Computed values

SiBr3(ads) → SiBr2(ads) + Br(ads) on the Mo(321) surface was studied in rev-vdW-DF2 (remark: this method missed its lab check; a reactant or product has no intact minimum; further bonds break past the saddle), where its forward barrier Ea,fwd, referenced to the adsorbed reactant equals 0.06 eV. layered hexagonal (held flat) Al0.67Sc0.33N with La on 8.33% of the cation sites (clamped to the wurtzite phase's (0001) plane at +3% biaxial strain, one quasi-random Al28Sc16La4N48 cell) was studied in DFT-PBEsol (remark: not checked against measurements), where its relative energy with respect to the wurtzite film equals 112.0 meV per formula unit. Within rev-vdW-DF2, SiO adsorbate on Al3Ta(110), Al-terminated is found to have a smallest bond length between O of the adsorbate and Al of the surface of 1.89 Å, a smallest bond length between Si of the adsorbate and Al of the surface of 2.50 Å, a smallest bond length between Si of the adsorbate and Ta of the surface of 2.81 Å and an intra-adsorbate O–Si bond length of 1.80 Å. Within r2SCAN+rVV10, a rearranged form of amorphous Si3N4 with NH2 and NH, after adsorbing 3.4 HCl per nm² (1.16 nm² cell) (remark: a rebuilt layer, which a real surface needn't reach; from a provisional projection; one patch of a glass that a learned potential made) is found to have an initial-state average ICOHP of the back bonds to Si left unbroken, for surface N that gains 1 added H neighbours of -7.82 eV and a back-bond strength as mean ICOHP after modification, intact N–Si bonds of surface N bonded to 1 added H of -8.36 eV. Au in an interstitial position in alpha-quartz silica (P3_221) (charge 0, spin 1/2, about C1 symmetry, nucleus: O with 2 Si at 1.62 to 1.70 Å, 2.58 Å from the atom with the most spin) was studied in r2SCAN on HSE06 geometries (remark: this charge is never the stable one), where its ¹⁷O quadrupole coupling constant equals -4.55 MHz and its net spin within the atom's Voronoi cell equals 0.153 electrons. Within r2SCAN with a full core hole, an O atom (neighbours Ga at 1.85 Å (which has 4 O), In at 2.19 Å (6 O), In at 2.28 Å (6 O), In at 2.36 Å (6 O)) in amorphous In-Ga-Zn-O (In:Ga:Zn = 3:1:2) (pristine, quenched model 3, 1 eV broadening, energies calibrated against the measured ZnO peak) (remark: such values missed their lab check; a learned potential made the glass) is found to have an O K-edge absorption onset at a cross section of 0.25 Mb of 532.00 eV, a spectral centroid Ec of the oxygen K-edge absorption in the range 528 to 548 eV of 538.42 eV, an energy of the 1st of 3 peaks in the oxygen K-edge X-ray absorption spectrum of 533.7 eV, an energy of the 2nd of 3 peaks in the O K-edge XANES of 537.2 eV and an O K-edge XANES peak position (peak 3 of 3) of 540.3 eV. Within optB88-vdW//rev-vdW-DF2, Ti(NH2)I2* + H* → Ti(NH2)I* + HI* on TiN(100) (N/Ti termination) (remark: this method puts whole depositions too far uphill) is found to have a surface reaction energy ΔE, each adsorbate in its own cell of 1.89 eV. (111) cleavage through a layer of substitutional Sn on Cu sites in copper (Fm-3m) (Sn coverage 4.52 atoms nm⁻² or 1 per 4 primitive 1×1 cells, no net cell charge, cleavage through a 2.06 Å interlayer gap) was studied in PBEsol on rescaled r2SCAN geometries (remark: the same calculation in r2SCAN missed its lab check), where its change in relaxed cleavage energy per tin atom (energy of segregation from the crystal to the cleaved surface, negative means embrittlement) equals -1.52 eV and its relative shift of the relaxed separation work from the pure-crystal value equals -33.7 %. Within r2SCAN-D4//ωB97X-D3(BJ), the gas-phase dissociation BMe(AsH3) → B(AsH3) + CH3 (remark: not checked against measurements; a ground state's spin is unsure) is found to have a bond dissociation energy at 0 K of 3.42 eV. the gas-phase reaction SiCl3(NMe2) → SiCl3 + NMe2 was studied in ωB97M-V//PBE0-D3(BJ) (remark: not checked against measurements), where its BDE at 298 K equals 411.3 kJ/mol, its ΔG_rxn at 298 K and 1 bar equals 356 kJ/mol, its ΔG_rxn at 500 K and 1 bar equals 317 kJ/mol and its ΔG_rxn at 700 K and 1 bar equals 279 kJ/mol. Within optB88-vdW//rev-vdW-DF2, an adlayer of atomic N on Si-terminated IrSi(011) (axes b < a < c) (1.57 nm² cell) (remark: not checked against measurements; the surface itself rearranges; lies above a mixture of thinner and denser layers in rev-vdW-DF2) is found to have a mean formation energy per adsorbate at 2.5 per nm², against N2(g) of 0.73 eV and a mean formation energy per adsorbate at 5.1 per nm², against N2(g) of 0.63 eV. O-site N in amorphous In-Ga mixed oxide ([In]:[Ga] = 3:1) was studied in DFT-r2SCAN (remark: a learned potential made the glass; not checked against measurements, and a related check on crystals missed; a single hole may be bound too weakly), where its standard deviation of the (+1/0) charge transition level over sites equals 0.28 eV, its standard deviation of the (0/-1) charge transition level over sites equals 0.35 eV, its SD over sites of the (+1/0) CTL above the VBM equals 0.28 eV and its SD over sites of the (0/-1) CTL above the VBM equals 0.37 eV. Within HSE06 (relaxed in HSE06), interstitial H in amorphous Ga-Zn oxide (Ga:Zn = 1:5) (remark: a learned potential made the glass; not checked against measurements; a larger cell would probably lower r2SCAN's barrier at most sites) is found to have a site-to-site standard deviation of the minimum single-hop barrier from metal-bound H to a hydroxyl, q = -1 of 0.25 eV. a vacuum-separated HfO2 (111) slab containing 5 cation layers and constructed from the monoclinic structure (space group P21/c) (bare slab subjected to a biaxial strain of -1.5%) was studied in r2SCAN+rVV10 (remark: the same calculation in HSE06 missed its lab check; the k-mesh can miss a band edge), where its ionisation energy from the bulk band edge (mean of both faces) equals 7.54 eV. the gas-phase reaction YCp2(hmds) → YCp2 + hmds (hmds: bis(trimethylsilyl)amido) was studied in PBE0-D3(BJ) (remark: not checked against measurements), where its BDE at 298 K equals 456.8 kJ/mol and its entropy change of the reaction at 298 K and 1 bar equals 229 J/(mol K). an isolated pair of neutral Cu and Os atoms (lowest electronic state found, relative to the separate atoms) was studied in scalar-relativistic Hartree-Fock (remark: not checked against measurements; lacks spin-orbit coupling, which matters here), where its interaction energy at a separation of 1 Å equals 154.1 eV, its interaction energy at a separation of 1.1 Å equals 96.22 eV, its interaction energy at a separation of 1.2 Å equals 61.36 eV, its interaction energy at a separation of 1.3 Å equals 40.10 eV, its interaction energy at a separation of 1.4 Å equals 27.05 eV and its interaction energy at a separation of 1.5 Å equals 17.76 eV. Within PBE0-D3(BJ)//ωB97X-D3(BJ), the abstraction reaction SiHCl3 + CH3 → SiHCl2 + CH3Cl in the gas phase is found to have a heat of reaction ΔH at 298 K of 101.2 kJ/mol. Within a collision-limit estimate on r2SCAN-D4//PBE0-D3(BJ), the gas-phase reaction AgBr → Ag + Br (remark: not checked against measurements) is found to have a log10 of the upper limit to the high-pressure-limit rate constant (s⁻¹) at 200 °C of -16.0, a log10 of the upper limit to the high-pressure-limit rate constant (s⁻¹) at 300 °C of -10.7 and a log10 of the upper limit to the high-pressure-limit rate constant (s⁻¹) at 400 °C of -7.0. Within r2SCAN+rVV10, the reaction P=O + NH3 → P(NH2)-OH of one molecule with one P=O bond in PSG with a 1:8 P:Si atomic ratio (modeled as Si32P4O74) (at one 1.45 Å bond picked as typical, with the attacked P bonded to 4 O, and the double bond's O to 1 P, at the transition state) (remark: the glass is a bond-switching model) is found to have a q_Bader(attacked P) of 3.70 e, a q_Bader(double-bond O) of -1.40 e, a Bader effective charge of the N atom originating from the molecule of -1.41 e and a QTAIM charge of the transferred H atom of 0.57 e. Within r2SCAN-D4//ωB97X-D3(BJ), the gas-phase dissociative electron attachment e⁻ + ScH2(NH2) → ScH(NH2) + H⁻ (remark: not checked against measurements) is found to have a thermochemical reaction threshold ΔE(0 K) of 2.38 eV. Within DFT-r2SCAN, a single N-for-O substitution in an amorphous oxide with cation composition In:Ga:Zn = 5:1:6 (charge +1, as N bonded to an O, with O bonded to Zn at 1.95 Å, Zn at 2.09 Å, and N bonded to Zn at 1.89 Å, Ga at 1.90 Å, In at 2.22 Å) (remark: a learned potential made the glass) is found to have a length of the O–N bond of 1.491 Å, an ω_max of the defect (harmonic, host fixed) of 824 cm^-1, a net atomic charge of that O from Bader analysis of -0.85 e and a net atomic charge of that N from Bader analysis of -0.89 e. Within ωB97M-V/C-PCM//B3LYP-D4, HCl-induced splitting of NbO(OH)2-ONbO(OH)2 (Nb2O5 model cluster) at its Nb–O bond under aqueous conditions (1 M pre-complexed etchant, +3 explicit H2O, new metal-ligand bond forms first) (remark: this method missed its lab check; includes the metal's uptake of water; the metal may hold too few waters; forms with a further bridge, which can be much lower, were left out) is found to have a reactant-complex free energy at 25 °C, referenced to the free reactants of -66.1 kJ/mol, a ΔG‡(TS1) vs. separated reactants (Nb–Cl formation, 25 °C) of -26.8 kJ/mol, a Gibbs free energy at 25 °C of intermediate Int1 (after the metal binds a new ligand other than water, before bond cleavage) referenced to the infinitely separated reactants of -87.2 kJ/mol, a relative Gibbs energy of TS2 (2 H transfers, 25 °C, separated reactants = 0) of -19.1 kJ/mol, a ΔG of the second intermediate vs. separated reactants (bond intact, new ligand other than H2O on the metal, 25 °C) of -51.7 kJ/mol and a TS3 free energy vs. free reactants (Nb-O bond rupture, 25 °C) of -7.5 kJ/mol. Within PBE0-D3(BJ)//ωB97X-D3(BJ), the gas-phase dissociative ionization e⁻ + SiCl(OH)3 → Si(OH)3⁺ + Cl + 2 e⁻ (remark: not checked against measurements) is found to have a thermochemical reaction threshold ΔE(0 K) of 11.78 eV. Within LAK on r2SCAN geometries, an H on metal at interstitial H (charge -1) in reduced-density amorphous InGaZnO4 (ρ = 5.24 g cm⁻³) (remark: such values missed their lab check, which had only other elements; a learned potential made the glass; some sites aren't minima in HSE06; some sites include a lasting rearrangement of the glass; most sites probably have a lower form) is found to have a size of the quadrupole coupling C_Q of ²H (mean over the 4 sites where it's bonded to 2 In) of 0.053 MHz, a size of the quadrupole coupling C_Q of ²H (mean over the 4 sites where it's bonded to 1 In and 1 Zn) of 0.047 MHz and a size of the quadrupole coupling C_Q of ²H (mean over the 8 sites where it's bonded to 2 Zn) of 0.066 MHz. Within B2GP-PLYP-D3(BJ)//ωB97X-D3(BJ), the gas-phase ion-pair formation e⁻ + RuF3(OH) → RuF3⁺ + OH⁻ + e⁻ (remark: not checked against measurements; a ground state's spin is unsure) is found to have a thermochemical reaction threshold ΔE(0 K) of 11.61 eV. an isolated system of one neutral lithium atom and one neutral iodine atom (lowest electronic state found, head-on collision, vs. center-of-mass energy) was studied in scalar-relativistic PBE0 (remark: not checked against measurements), where its minimum interatomic separation R_min in a collision at 1000 eV equals 0.3395 Å and its minimum interatomic separation R_min in a collision at 3000 eV equals 0.206 Å. CC(O)CHCO adsorbed on Ru(10-11) was studied in rev-vdW-DF2, where its q_Bader(ads) equals -1.65 e, its ΔΦ upon adsorption (1 adsorbate per 0.93 nm²) equals -0.15 eV and its highest harmonic wavenumber of the adsorbate equals 3083 cm^-1. tantalum atom replacing aluminum at the Σ3 [1-10](112) symmetric tilt grain boundary in NiAl of CsCl type (areal solute density 1/0.80 nm⁻²) was studied in DFT-r2SCAN (remark: not checked against measurements), where its minimum segregation energy over all sites, relative to a substitutional site in bulk NiAl (negative if bound) equals -0.07 eV. fragmentation of vapor-phase SnCl3(O2CH) on electron capture into a structurally rearranged SnCl2(O2CH)⁻ ion and a neutral chlorine atom was studied in r2SCAN-D4//ωB97X-D3(BJ) (remark: not checked against measurements), where its thermochemical reaction threshold ΔE(0 K) equals -0.41 eV. the aqueous cleavage of the In-O bond of In(OH)2(H2O)-OIn(OH)2(H2O) (a cluster model of In2O3) by F⁻ (3 further explicit waters, etchant at 1 mol/L, a path on which the metal first binds the new group) was studied in PBE0-D3(BJ)/SMD//B3LYP-D4 (remark: this method missed its lab check; includes the metal's uptake of water; the metal may hold too few waters; forms with a further bridge, which can be much lower, were left out), where its reactant-complex free energy at 25 °C, referenced to the free reactants equals -15.9 kJ/mol, its ΔG‡(TS1) vs. separated reactants (In–F formation, 25 °C) equals 10.1 kJ/mol, its ΔG of the intermediate vs. separated reactants (bond intact, new ligand other than H2O on the metal, 25 °C) equals -28.9 kJ/mol, its relative free energy of TS2 at 25 °C (In-O cleavage, separated reactants taken as zero) equals 2.3 kJ/mol and its product-complex free energy at 25 °C, referenced to the free reactants equals -12.8 kJ/mol. The O atom (of those within 4 Å) whose 1s level changes most at an O vacancy holding one H (charge +1) in amorphous In-Ga-Zn-O (In:Ga:Zn = 2:1:2) was studied in HSE06 ΔSCF on r2SCAN geometries (remark: not checked against measurements; a learned potential made the glass; some sites include a lasting rearrangement of the glass), where its site-to-site variation (1σ) in the O 1s core-level shift across 12 sites equals 0.38 eV. Within DFT-r2SCAN, F segregant at the O-terminated Cu(111)/SiO2(0001) coincidence interface (SiO2 as α-quartz) (1 solute per 0.66 nm², 4:1 surface unit cell match, twist angle 0°, SiO2 strain 2.8% and 2.8%) (remark: not checked against measurements; an idealized interface, with no sites tried inside the SiO2) is found to have an E_seg at the most favorable segregation site, relative to a substitutional site in bulk Cu (negative if bound) of -2.06 eV.